- amorphous InGaZnO4 of low density (5.53 g/cm³), O atom (bonded to 2 In and 1 Ga at 1.83 to 2.11 Å), defect-free, quenched sample 2: r²SCAN (remark: such values missed their lab check; a learned potential made the glass) ¹⁷O quadrupolar coupling constant C_Q 5.46 MHz, asymmetry parameter η of the electric field gradient tensor 0.55